We ran LDA on a sheet of SnPtS2Se2 (remark: doubtful: the average over energy may be far from the value at the Fermi level itself, and can even change the other way) and found that its density of states N(E) averaged over approximately EF ± 0.4 eV is 0.014 states/eV per atom. We ran GGA-PBE on CaGeSi (112̄0) [R3m, #160] (3.9 Å thin film) and found that its mean nearest-neighbour distance is 2.563 angstrom, its film thickness (nucleus to nucleus) is 2.245 angstrom and its shortest interatomic contact is 2.375 angstrom. We ran GGA-PBE on theta-TaN (112̄0) (10.2 Å thin film) and found that its density of states N(E) averaged over approximately EF ± 0.2 eV is 0.411 states/eV per atom. When ordered In₀.₇₅Ga₀.₂₅S [P3m1, #156] is calculated with r2SCAN+rVV10 (remark: doubtful: it includes the strain energy of another functional's geometry), the ΔEf is -0.73 eV per atom. When ordered BeCd₀.₅Zn₀.₅Te₂ [Cm, #8] is calculated with PBE+D3(BJ), the CBM effective mass is 0.19 m_0. When a neutral W vacancy in WGeSi [I4mm] (27-atom cell, from the pure elements) is calculated with PET-OMat-S (machine-learned potential), the energy of formation is 2.41 eV. When a (100) surface slab of GaSn (~11 Å thick, outermost Sn replaced by Ge) is calculated with PW91, the density of states N(E) averaged over approximately EF ± 0.2 eV is 0.489 states/eV per atom. When the neutral point defect Ga_Ti in ordered Hf₀.₅Ti₀.₅Ga₂ [I4̄m2, #119] (pure-element reservoirs, 24-atom supercell) is calculated with GGA-PBE, the energy of formation is 1.87 eV. We ran PBE0@PBE on a sheet of Sn2SeS3 and found that its ionization potential (IP) is 7.41 eV. We ran HSE06 on 3R-LaCuO₂ (112̄0) (9.6 Å thin film) and found that its calculated Eg^dir is 3.348 eV. When NiFe [P4mm, #99] is calculated with GGA-PBE, the a is 2.498 angstrom, the c-axis lattice parameter is 10.87 angstrom, the volumetric mass density is 8.411 g/cc, the mean nearest-neighbour distance is 2.498 angstrom and the shortest interatomic contact is 2.498 angstrom. When NiFe (tetrataenite, P4/mmm) is measured, the density is 8.28 g/cm³. When an isolated sheet of GeTe [Ibam, #72] (layer count 1) is calculated with rev-vdW-DF2, the cleaving energy is 0.18 J m-2. When ordered Ca₀.₅Ba₀.₅S (112̄0) [R3̄m, #166] (4.2 Å thin film) is calculated with GGA-PBEsol, the mean nearest-neighbour distance is 2.714 angstrom, the film thickness (nucleus to nucleus) is 2.252 angstrom and the shortest interatomic contact is 2.642 angstrom. We ran MACE-MPA-0 (machine-learned potential) on B2Nb2S7O [Cm] and found that its average volume per atom is 17.6 Å^3/atom. When the point defect Ti_Ga (site 1 of 2) in GeGa₂Sb₂Te₇ [P3m1, #156] (site fraction 1/8) is calculated with rVV10, the density of states N(E) averaged over approximately EF ± 0.4 eV is 0.423 states/eV per atom. When Mn₃Sn (0001) [P6₃/mmc, #194] (8.5 Å thin film) is calculated with PW91 (remark: doubtful: it includes the strain energy of another functional's geometry), the specific surface energy is 1.54 J m-2. We ran PBE+D3(BJ) on the neutral point defect Seᵢ in ordered Zr₀.₅Ti₀.₅SSe [P3m1, #156] (-3% biaxial strain in the (0001) plane, 24-atom supercell) (remark: doubtful: the moment doesn't fit the electron count, so bands are partly filled on this k-mesh) and found that its total spin magnetic moment of the cell is 0.796 Bohr magnetons and its largest atomic spin magnetic moment is 0.130 Bohr magnetons. When TaNb₃C₃ [R3m, #160] (biaxially strained by +1.5% in the ordered crystal's own (0001) plane) is calculated with r²SCAN, the density of states N(E) averaged over approximately EF ± 0.4 eV is 0.353 states/eV per atom. When FeCo2Pd5 [Pm] is calculated with GGA-PBE, the net magnetic moment μ is 1.03 μB/atom. When MgGeN₂ [P3m1, #156] is calculated with GGA-PBEsol, the K0 is 140 GPa. When the neutral point defect Al_P in AlBNP [R3m, #160] (28 atoms per supercell) is calculated with optB88-vdW (remark: doubtful), the total spin magnetic moment of the cell is 0.220 Bohr magnetons and the largest atomic spin magnetic moment is 0.037 Bohr magnetons. We ran SCAN on S substituting for N in Al6C3N2 [R-3m] (1 in 6) (remark: doubtful: it includes the strain energy of another functional's geometry) and found that its energy of substitution is 1.79 eV. We ran HSE03 on ordered Hf₀.₅Zr₀.₅O₂ (0 0 1) [P2₁/c, #14] (8.0 Å thin film) and found that its ionization potential (IP) is 7.24 eV. When the point defect Sc_Ti (site 1 of 2) in Ti₃VO₈ [Cmmm, #65] (site fraction 1/6) is calculated with vdW-DF-cx (remark: doubtful: it includes the strain energy of another functional's geometry), the energy of substitution is -0.56 eV.